Formula & Symmetry & Case & Functional & Remark & Result \\
\hline
RaSb2O6 & P-31m & (11-20) surface, 8.0 Å film & HSEsol & - & theoretical band gap E_g 3.90 eV \\
M-type TaLuO₄ & - & Ta-site Te (Te_Ta), substituted fraction x = 1/4 & r2SCAN+rVV10 & doubtful: it includes the strain energy of another functional's geometry & substitution energy 8.04 eV \\
InAg₂MgF₇ weberite & - & In-site Hg (Hg_In), substituted fraction x = 1/4 & r2SCAN+D3(BJ) & - & substitution energy 5.14 eV \\
Ga8Al8ON15 & R3m & - & LAK & - & theoretical largest E_g near the Fermi energy 2.947 eV; theoretical occupied-unoccupied gap 0.000 eV \\
LaSrNaBr₆ & P3 & neutral vacant Br site (Va_Br) (next to 8 Br, 2 La, 1 Na and 1 Sr), supercell of 27 atoms & r2SCAN-L & - & theoretical largest E_g near the Fermi energy 3.162 eV; theoretical occupied-unoccupied gap 0.140 eV \\
Cu₃Ag & R3̄m & (112̄0) surface, 6.6 Å thick & PBEsol & doubtful & DOS within ~0.2 eV of E_F 0.258 states/eV per atom \\
NaAlSe2 & C2/m & - & HSE06 & - & theoretical largest E_g near the Fermi energy 3.623 eV; theoretical occupied-unoccupied gap 3.623 eV \\
MoPd6Zn & P4/mmm & neutral Zn vacancy, 32-atom cell, from the pure elements & PBEsol & - & E_f 2.47 eV \\
GaIrSrBa & R3m & (112̄0) surface, 4.3 Å thick & r2SCAN+SOC & - & WF 2.45 eV \\
PdRb₂O₂ & Immm & O-site N (N_O), substituted fraction x = 1/14 & PBEsol & - & total magnetic moment per cell 1 Bohr magnetons; largest local spin magnetic moment μ_spin 0.421 Bohr magnetons \\
Cu₅Ag & P4/mmm & - & HISS & - & DOS within ~0.4 eV of E_F 0.224 states/eV per atom \\
YMnAu4 & P4/mmm & - & PBEsol & - & softest optical mode frequency at q = 0 (negative if unstable) 53.83 cm⁻¹ \\
orthorhombic perovskite AlScO₃ & - & Al-site Ge (Ge_Al), Ge doping level: 12.5% & BEEF-vdW & - & total magnetic moment per cell 0.999 Bohr magnetons; largest local spin magnetic moment μ_spin 0.336 Bohr magnetons \\
SnMg₄Se₂STe₂ & Pm & - & r2SCAN & - & average distance between S and its 6 nearest neighbours 2.786 Å; average distance between Se and its 6 nearest neighbours 2.810 Å \\
RuMo₃N₄ & P6̄m2 & - & PET-OMat-S (machine-learned potential) & - & G_H 141.6 GPa; Young's modulus (Voigt–Reuss–Hill average) 370.5 GPa; stiffness matrix element C11 523.1 GPa; stiffness matrix element C12 221.7 GPa; stiffness matrix element C13 193.9 GPa; stiffness matrix element C33 636.4 GPa \\
GaInIr₂ & P4/mmm & - & HSE12s+SOC & - & theoretical band gap E_g 0.00 eV \\
Ag₄RuY₅ & P4/mmm & - & HSE06 & - & theoretical band gap E_g 0.00 eV \\
two-layer pseudowollastonite (CaSiO₃) & C2/c & Ca-site Hf (Hf_Ca) (site 2 of 2), substituted fraction x = 1/6 & r2SCANh & - & theoretical largest E_g near the Fermi energy 4.818 eV; theoretical occupied-unoccupied gap 1.033 eV; total magnetic moment per cell 2 Bohr magnetons; largest local spin magnetic moment μ_spin 1.006 Bohr magnetons \\
CoRu₂Cr & P4/mmm & neutral vacant Cr site (Va_Cr), supercell of 32 atoms & PBEsol+DMFT & - & max. long-lived d moment (PM state) 0.680 Bohr magnetons; maximum equal-time d-shell moment 2.240 Bohr magnetons \\
PtTi₁₀Sb₅ & I422 & neutral vacant Ti site (Va_Ti) (6-fold site), 32-atom simulation cell, with respect to the elemental phases & HSE06 & doubtful: it includes the strain energy of another functional's geometry & E_f 1.94 eV \\
HfNb2N & P4/nmm & - & HSE06 & - & theoretical band gap E_g 0.00 eV \\
Sr2Ag6Sn & P-3m1 & (11-20) surface, 11.9 Å film & r2SCAN & - & WF 3.67 eV \\
MgZn3Ag2F10 & Cm & - & r2SCAN & - & enthalpy of mixing ΔH_mix from the Cmcm end members Mg₂AgF₅ and Zn₂AgF₅ 0.216 meV atom⁻¹ \\
WTiMo2S8 & P3m1 & neutral W-on-Mo antisite (site 2 of 2), 36-atom cell & rVV10 & - & DOS within ~0.4 eV of E_F 0.165 states/eV per atom \\